DFT results

crystal  space group  functional  volume [Å³/atom]
In2AlAs2P  Cm  r²SCAN  25.5